1. atomic H adsorbed on Al/Rh-terminated RhAl(110) precovered with 4.9 AlCl per nm², 1.01 nm² cell: RPBE//rev-vdW-DF2 (remark: the same calculation in rev-vdW-DF2 missed its lab check on clean surfaces) formation energy E<sub>f</sub> with respect to gaseous H<sub>2</sub> -0.20 eV, adsorption energy penalty vs. the clean surface (positive = weaker binding) 0.16 eV
2. NH<sub>3</sub>-assisted Ge-Si hydrolysis step in aqueous etching of SiGe (modeled by the GeH<sub>2</sub>(OH)-SiH<sub>3</sub> cluster), 3 further explicit waters, etchant at 1 mol/L, direct path with no adduct: LC-ωPBE-D3(BJ)/SMD//B3LYP-D4 (remark: this method missed its lab check) free energy of the pre-reaction complex with respect to the isolated reactants at 25 °C 22.5 kJ/mol, TS1 Gibbs energy at 25 °C referenced to the separated reactants (germanium–oxygen bond formation, germanium–silicon bond cleavage and hydrogen transfer) 137.3 kJ/mol, intermediate free energy referenced to the free reactants (bond broken, entering group bonded to the centre, 25 °C) 121.0 kJ/mol, Gibbs free energy change from the isolated reactants to the second transition state (hydrogen transfer) at 25 °C 129.2 kJ/mol, Gibbs free energy of the product complex relative to the separated reactants at 25 °C 4.4 kJ/mol
3. dimerized Si(100) slab (2×1 reconstruction, one terminal H per dimer atom), band of the N-C stretch of CH3 bonded to N (one mode per cell) at the reacting site after the step Si-H* + Hf(NEtMe)4 → Si-NEtMe* + HfH(NEtMe)3, 1.2 nm² cell: DFT (PBEsol) (remark: the product may have lower forms) harmonic frequency 1000 cm^-1
4. hydroxylated monoclinic ZrO2(-111), with 4.5 bridging OH per nm², C atom (bonded to 3 H and C) of intact adsorbed EtI, coverage 0.75 per nm²: HSE06 ΔSCF on r²SCAN+rVV10 geometries (remark: not checked against measurements) core-level C 1s binding-energy shift (relative to C bonded to 3 H and C in gaseous EtI) -0.80 eV
5. O diffusion along the coincidence interface of Rh(111) with N-terminated TiN(111), matched at 16:13 surface cells, rotated by 13.9°, TiN strained by -0.4% and -0.4%: DFT (PBEsol) (remark: the same calculation in r2SCAN missed its lab check; an idealized interface; metastable, as the host can rebuild around the defect) activation energy for diffusion along [-101] (including any defect formation energy) 2.05 eV, activation energy for diffusion along [1-21] (including any defect formation energy) 2.05 eV, activation energy difference relative to bulk diffusion, along the easiest direction 0.57 eV, Q<sub>gb</sub>,min − Q<sub>bulk</sub> + E<sub>seg</sub> -0.70 eV
6. amorphous In-Ga-O with In:Ga = 1:1, In atom (neighbours O at 2.10, 2.12, 2.18, 2.24, 2.26 and 2.44 Å; nearest metal Ga at 3.06 Å; 4.8 Å from the defect) at an O vacancy with one H 3.2 Å away (charge 0; as H on metal; the missing O was bonded to 1 In and 2 Ga; the metals nearest to the vacant site are In at 1.6 Å, Ga at 2.0 Å, Ga at 2.7 Å, Ga at 3.5 Å and In at 3.7 Å): DFT (r2SCAN) (remark: a learned potential made the glass; this form is never the stable one in HSE06) local s spin magnetization inside the PAW sphere 0.002 electrons, p component of the local spin magnetization in the PAW sphere 0.001 electrons, d-orbital spin population in the atom's PAW sphere 0.001 electrons
7. low-density amorphous InGaZnO<sub>4</sub> (5.53 g/cm³), hydroxyl's O at interstitial H (charge +1): LAK ΔSCF on r²SCAN geometries (remark: a learned potential made the glass; some sites aren't minima in HSE06; some sites include a lasting rearrangement of the glass) 1σ scatter in ΔE<sub>B</sub>(O 1s) over 37 sites 0.44 eV
8. HfO<sub>2</sub> (polar orthorhombic, No. 29) doped with Mg and Mo on 6.25% and 6.25% of the cation sites respectively, stress-free, one quasi-random Hf28Mg2Mo2O64 cell, single domain, axis 1 the long one and 3 along the polarization as counted from fluorite: DFT (PBEsol) (remark: not checked against measurements) second-order elastic constant C11 333 GPa, second-order elastic constant C22 369 GPa, second-order elastic constant C33 365 GPa, second-order elastic constant C23 120 GPa, second-order elastic constant C13 96 GPa, second-order elastic constant C12 127 GPa
9. electrode reaction [Ni(HO<sub>2</sub>)(H<sub>2</sub>O<sub>2</sub>)(O<sub>2</sub>)(H<sub>2</sub>O)<sub>3</sub>](aq) + e⁻ → [Ni(HO<sub>2</sub>)<sub>3</sub>(H<sub>2</sub>O)<sub>3</sub>]⁻(aq), ligand, in any protonation state: peroxide: ωB97M-V/SMD//B3LYP-D4 with no outer waters and a literature proton hydration energy (remark: this method missed its lab check; the method's mean absolute error on like measurements is 0.49 V; a ligand is largely a radical, so the oxidation state is only formal) standard reduction potential on the SHE scale 0.26 V
10. clean InP(001)-2×4 with mixed dimers, reaction Sb2(g) → Sb2* (adsorption of a growth species), 2.77 nm² cell: HSE06-D3(BJ)//r²SCAN+rVV10 (remark: not checked against measurements; a bond of the slab itself opens) adsorption energy, negative values indicate binding -3.97 eV
11. interstitial O near the interface of amorphous HfO2 on amorphous Al2O3, 0.1 Å into the amorphous Al2O3 from interface 2, bonded to 1 Al + 2 Hf + 1 O at charge 0, bonded to 1 Al + 2 Hf at charge -2: hybrid DFT (HSE06) (remark: one site in one model; a metastable level; not converged with the cell's size; this method missed its lab check) thermodynamic transition level ε(-1/-2) relative to the valence band maximum of amorphous Al<sub>2</sub>O<sub>3</sub> 1.17 eV, E<sub>C</sub> − E<sub>t</sub> (-1/-2, a-Al<sub>2</sub>O<sub>3</sub>) 4.27 eV
12. HfF<sub>4</sub> (100) surface, reaction Hf(OiPr)* + F* + iPrOH(g) → Hf(OiPr)2* + HF(g) at a top Hf atom (originally bonded to 6 F), 1.52 nm² cell: r²SCAN+rVV10 (remark: not checked against measurements; a state may be metastable) reaction energy of ligand uptake 0.10 eV
13. the gas-phase abstraction Ta(CH3)3Cl2 + OH → Ta(CH2)(CH3)2Cl2 + H2O: ωB97X-D3(BJ) distance between the C and H atoms of the reacting bond in the first reactant 1.10 Å, C–H Mayer bond order in the first reactant (reacting bond) 0.93, Hirshfeld partial charge on the Ta atom of the first reactant 0.68 e, q<sub>Hirshfeld</sub>(C) at the reaction site in the first reactant -0.27 e
14. interstitial O near the interface of amorphous Al2O3 on amorphous SiO2, 2.0 Å into the amorphous Al2O3 from interface 1, bonded to 1 Al + 1 O at charge +1, bonded to 3 Al at charge -2: TASK (remark: one site in one model; one charge is only metastable; the glass itself may hold the carrier; includes a wider rearrangement of the stack; not converged with the cell's size; the same calculation in HSE06 missed its lab check) thermodynamic transition level ε(+1/0) relative to the valence band maximum of amorphous Al<sub>2</sub>O<sub>3</sub> -0.19 eV
15. amorphous mixed oxide of indium, gallium and zinc in the atomic proportions 3:1:1, O atom (bonded to 1 In and 3 Ga; 2.58 Å from the defect) at an O vacancy holding one H (charge +1; as H on metal; the missing O was bonded to 1 In and 2 Ga; nearest metals Ga at 1.9 Å, Ga at 2.2 Å, In at 2.8 Å, In at 3.4 Å and In at 3.5 Å): LAK on r²SCAN geometries (remark: such values missed their lab check; a learned potential made the glass) NQCC C_Q for ¹⁷O 2.06 MHz
16. amorphous In-Ga-O with In:Ga = 3:1, O atom (bonded to 2 In and 2 Ga; to 2 In and 1 Ga without the defect; 3.87 Å from the defect) at an O vacancy (charge +2; the missing O was bonded to 3 In and 1 Ga; nearest metals In at 2.1 Å, In at 2.2 Å, In at 2.6 Å, Ga at 2.6 Å and In at 3.6 Å): DFT (r2SCAN) (remark: not checked against measurements; a learned potential made the glass; without the cell's charged background, about 0.2 eV higher per unit of positive charge; with the core hole its sign may differ) O 1s XPS binding energy shift (initial-state approximation) referenced to the mean of all O sites in the defect-free film 0.03 eV, initial-state contribution to the O 1s binding energy shift, referenced to the same atom with no defect present 0.25 eV
17. aluminum nitride (No. 186), ordered alloy with O substituting for 1 of 8 N atoms, wurtzite structure, neutral Al8N7O cell of symmetry Cm: DFT (PBEsol) (remark: may be of another magnetic state) mean a-axis lattice parameter in terms of the host cell 3.117 Å, mean c lattice constant per host cell 5.060 Å
18. theta-aluminum oxide (No. 12), migration of the Ca<sub>Al</sub>–V<sub>Al</sub> pair, path: the lowest for long-range travel along one line, charge -4: DFT (PBEsol) (remark: depends on the cell's size; a rival form or path lies close; not checked against measurements) lowest principal value of the elastic dipole difference, saddle point minus orientation-averaged ground state (positive = expansive) -5.3 eV, second-largest eigenvalue of the migration dipole tensor P<sub>sad</sub> − ⟨P<sub>gs</sub>⟩, ground state averaged over its orientations, positive sign for dilation 9.2 eV, ΔP<sub>max</sub>, largest principal elastic dipole of the transition state after subtracting the orientation-averaged ground-state dipole (positive for dilatation of the crystal) 30.3 eV
19. a-HfO<sub>2</sub> carrying 6.7 OH nm⁻², 6.7 nm⁻² of which were then replaced by Cl, recoil ejection of HfCl from the surface, kick along the outward normal to the group HfCl as a whole, which has 2 Hf-O and 3 Hf-Cl bonds to the surface and whose Hf lies 2.37 Å below the highest atom, 1.19 nm² cell at 0 K, one trajectory after a recoil of 15.26 eV, the departing fragment being the kicked atoms with any ligands that hung on them, less any that have broken away: r²SCAN molecular dynamics (remark: a learned potential made the glass) restoring force on the departing fragment at 158.71 fs 1.47 eV/Å, restoring force on the departing fragment at 197.01 fs 3.14 eV/Å, restoring force on the departing fragment at 240.72 fs 0.31 eV/Å
20. N<sub>2</sub>H<sub>4</sub> on Mo(321) with 2.7 preadsorbed CH<sub>2</sub>CHCH<sub>2</sub> per nm², 1.11 nm² cell: rev-vdW-DF2 (remark: the layer rearranges into a higher form than its reference, and a lower one may exist) d(N_ads–Mo_surf), shortest 2.28 Å, max. N-H bond length (adsorbate) 1.04 Å, N–N bond length in the adsorbate 1.47 Å
21. α-cristobalite SiO<sub>2</sub>(101) with 4.9 NH<sub>2</sub> per nm², etch step (*O)2Si(OH)2 + H2O(g) + H2O(g) → (*O)Si(OH)3 + *OH + H2O(g) (H2O breaking the Si-O back bond, with a second H2O as the proton's relay; once the site has reacted with 1 H2O), 1.63 nm² cell: HSE06-D3(BJ)//r²SCAN+rVV10 (remark: not checked against measurements; the surface is metastable, as it has a lower form) co-adsorption energy of the two reactant molecules (negative if bound) -1.07 eV, E(separated products) − E(separated reactants) 0.15 eV, reaction energy from separated reactants to separated products at the most favorable site found -0.24 eV, E(adsorbed products) − E(separated reactants) -0.57 eV
22. entrance-channel complex of the gas-phase Sn(CH3)4 + AlCl3 → Sn(CH3)3Cl + Al(CH3)Cl2 exchange reaction, spin singlet: r²SCAN-D4//ωB97X-D3(BJ) (remark: not checked against measurements) H<sub>rel</sub> (298 K, separated reactants as zero) -48.3 kJ/mol
23. amorphous In-Ga-O with In:Ga = 1:2, O atom (bonded to 1 In and 2 Ga; 2.92 Å from the defect) at interstitial H (charge +1; as a hydroxyl; nearest metals Ga at 2.5 Å, In at 2.6 Å, Ga at 2.7 Å, Ga at 2.8 Å and In at 3.2 Å): LAK on r²SCAN geometries (remark: such values missed their lab check; a learned potential made the glass) NQCC C_Q for ¹⁷O 4.69 MHz
24. bixbyite indium(III) oxide (No. 206), (Zn<sub>In</sub> + Zn<sub>In</sub>) complex, charge 0, on the In site with 6 O at 2.13 to 2.23 Å, atom: In with 5 O at 2.10 to 2.20 Å, 3.5 Å from the defect: r²SCAN ΔSCF (remark: such values missed their lab check, which had only other elements) In 3d XPS chemical shift vs. the equivalent site in the defect-free crystal 0.25 eV, In 3d BE shift referenced to the mean over In sites in the pristine host 0.26 eV, initial-state component of the indium 3d XPS chemical shift, referenced to the same crystallographic site in the defect-free host 0.30 eV, final-state contribution to the In 3d core-level shift relative to the same site in the perfect crystal -0.05 eV
25. MoC (P-6m2), manganese substitutional on carbon, chemical potentials bounded by the elemental phases or spontaneous vacancy formation, competing compounds not considered: DFT (r2SCAN) (remark: not checked against measurements) solution energy of Mn under Mo-rich conditions, relative to bulk Mn 4.39 eV, solution energy of Mn under C-rich conditions, relative to bulk Mn 4.82 eV
26. stepped Au(100) surface with a single Bi adatom at a close-packed step: transition-state theory on r²SCAN+rVV10 (remark: this method missed its lab check on barriers; the prefactor is assumed, and may be tenfold off) per-path rate constant for interlayer exchange down the step at 25 °C 0.013 s⁻¹, per-path rate constant for interlayer exchange down the step at 100 °C 8.9 s⁻¹, per-path rate constant for interlayer exchange down the step at 250 °C 15000 s⁻¹, per-path rate constant for interlayer exchange down the step at 400 °C 920000 s⁻¹
27. SiF<sub>4</sub>* → SiF<sub>3</sub>* + F* on Si-terminated Mo<sub>3</sub>Si(110) with 14.8 Si/nm² preadsorbed, 1.35 nm² cell: rev-vdW-DF2 (remark: not checked against measurements; the surface itself rearranges; the layer rearranges into a higher form than its reference, and a lower one may exist; an adsorbed state may be short-lived; the layer has a lower arrangement that the search missed) reaction energy with each species adsorbed separately -0.44 eV
28. amorphous Ga-Zn-O with Ga:Zn = 1:5, O atom (of a hydroxyl; neighbours Zn at 1.99 Å (which has 4 O), Zn at 2.00 Å (5 O), Zn at 2.07 Å (5 O); H at 1.008 Å; 1.01 Å from the defect) at interstitial H (charge +1; as a hydroxyl; nearest metals Zn at 2.4 Å, Zn at 2.5 Å, Zn at 2.5 Å, Zn at 2.6 Å and Zn at 2.8 Å): HSE06 ΔSCF on r²SCAN geometries (remark: a learned potential made the glass; includes a lasting rearrangement of the glass; without the cell's charged background, about 0.2 eV higher per unit of positive charge) O 1s core-level binding energy shift relative to the O average in the defect-free film 0.50 eV
29. CoSi2 (Fm-3m), dissolved Ca, rich limits set by the pure elements or spontaneous vacancies, ignoring other compounds: RPBE on r²SCAN geometries (remark: the same calculation in r2SCAN missed its lab check; this route is in doubt) equilibrium activation energy Q for diffusion via Si vacancies in the Co-rich limit, measured from its lowest-energy site 1.55 eV, Si-rich equilibrium activation enthalpy of diffusion via V_Si, with its most stable site as the zero of energy 2.17 eV
30. the gas-phase protolysis BH(CH3)2 + H2 → BH2CH3 + CH4: r²SCAN-D4//ωB97X-D3(BJ) Δ<sub>r</sub>H(298 K) 1.7 kJ/mol
31. free-standing (110)-cut membrane of rutile-structured SnO<sub>2</sub> (P42/mnm) comprising 2 cationic layers, bare: one-shot HSE06 on r²SCAN+rVV10 orbitals and geometries (remark: not checked against measurements; the k-mesh can miss a band edge) average ionization potential of the two surfaces 8.97 eV, mean of the top- and bottom-surface EAs 6.22 eV, calculated energy gap (counting any surface states) 2.74 eV
32. LaF<sub>3</sub> (0001) surface, ligand transfer F* + Al(CH3)2(OCH3) → OCH3* + AlF(CH3)2, which hands OCH3 to a top La atom (originally bonded to 9 F), 1.33 nm² cell: HSE06-D3(BJ)//r²SCAN+rVV10 (remark: not checked against measurements) binding energy of the reactant on the surface before reaction (negative if bound) -2.34 eV